| formula | symmetry | theory | magnetic moment [μB per atom] |
|---|---|---|---|
| tetragonal Ti₃As | P4₂/n, No. 86 | r²SCAN | 0.00 |